Calculated properties

intermetallic FeCoNi2 in P4/mmm, No. 123 was studied in MACE-MPA-0 (machine-learned potential), where its bulk elastic modulus equals 199 GPa. LaZrCo2Si2 (lanthanum zirconium cobalt silicide) in P-3m1, No. 164 ((0001)-plane biaxial strain: -1%) was studied in r2SCAN, where its frequency of the lowest Γ-point optical mode (negative values denote imaginary frequencies) equals 75.68 cm-1.